At the r2SCAN+rVV10 level, InZnSb2 (I-42d) shows a mean atoms-in-molecules (AIM) basin volume for Zn of 19.1 Å^3, a mean atoms-in-molecules (AIM) basin volume for In of 27.4 Å^3 and a mean atoms-in-molecules (AIM) basin volume for Sb of 38.1 Å^3.

According to r²SCAN, Hf2Rh5Pt (Pbam) has a Fermi-level density of states g(EF) in the presence of SOC of 0.60 per eV per atom and a cohesive energy per atom with spin-orbit coupling (SOC) of 6.30 eV per atom.

At the r²SCAN level, Ti4TaBi2 (I4/mcm) shows a V/N of 21 A^3/atom.

At the r²SCAN level, IrNi2ScB (P4/mmm) shows a CIELAB lightness L* of 77, an a* coordinate in CIELAB color space of 0.00, a colour coordinate b* of 4 and a C* (CIELAB color) of 4.

At the r2SCAN+U level, Cu2VO7P (Cm) shows an electric field gradient Vzz at Cu of -17.1 ×10²¹ V/m², an electric field gradient asymmetry η at the copper nucleus of 0.09, a magnitude of CQ(Cu) of 91.2 MHz, a highest Cu NQR frequency of 45.6 MHz, an electric field gradient Vzz at V of 4.72 ×10²¹ V/m² and an electric field gradient asymmetry η at the vanadium nucleus of 0.48.

At the r²SCAN level, Mn2ZnN (C2/m) shows an elastic modulus c46 of 2.3 GPa.

At the r2SCAN+SOC level, C20H32Cl9In3P4 (P1) shows a VB spin splitting of 0.00 meV and a conduction-band spin splitting of 0.00 meV.

At the r²SCAN level, Sn3Pd2RhScY2 (Amm2) shows an avg. Im ε_inter for λ from 800 to 2500 nm of 14.

At the r²SCAN level, MgAg4Zn2 (I4/mmm) shows an imaginary part of the interband dielectric function at 0.5 eV of 56, an imaginary part of the interband dielectric function at 0.75 eV of 48, an imaginary part of the interband dielectric function at 1 eV of 30, an imaginary part of the interband dielectric function at 1.25 eV of 26, an imaginary part of the interband dielectric function at 1.5 eV of 27 and an imaginary part of the interband dielectric function at 2 eV of 15.

At the r²SCAN level, Zn3Ce2Ge6 (Cmcm) shows a resistivity–mean free path product along the worst axis of 105 ×10⁻¹⁶ Ω m² and a degree of spin polarization of the current of -8 %.

According to r²SCAN, Sr2RhPtZn (Imm2) has an elastic modulus c11 of 121 GPa, an elastic modulus c12 of 38.3 GPa, an elastic modulus c13 of 67.2 GPa, an elastic modulus c22 of 105 GPa, an elastic modulus c23 of 40.8 GPa and an elastic modulus c33 of 120 GPa.

According to r2SCAN+rVV10, RhGeSe4 (C2/m) has a CIELAB lightness L* of 75, an a* coordinate in CIELAB color space of 0.00, a colour coordinate b* of -1 and a C* (CIELAB color) of 1.

At the r2SCAN+rVV10 level, C14H16CdN2O6S (C2/c) shows a carbon 2p occupation number per atom of 2.8, a centroid of the occupied C 2p PDOS (E_VBM = 0) of -4.77 eV, an oxygen 2p occupation number per atom of 5.0, a centroid of the occupied O 2p PDOS (E_VBM = 0) of -3.46 eV, a sulfur 3p occupation number per atom of 1.2 and a centroid of the occupied S 3p PDOS (E_VBM = 0) of -6.30 eV.

According to HSE06, SbXe2F9 (Cc) has a computed band gap of 3.9 eV.

At the r²SCAN level, CdPt5P (P4/mmm) shows a resistivity–mean free path product along the worst axis of 15.6 ×10⁻¹⁶ Ω m².

At the r²SCAN level, SrPdSi2 (Cmcm) shows an elastic modulus c44 of 59.5 GPa, an elastic modulus c55 of 39.1 GPa and an elastic modulus c66 of 38.2 GPa.